Computed values

| compound | space group | method | Hill shear modulus [GPa] | Hill-averaged Young's modulus [GPa] | max. atomic spin moment ms [μB] |
|---|---|---|---|---|---|
| F8FeMg3 | Cmmm | DFT-PBEsol | 38.96 | 103.7 | 3.555 |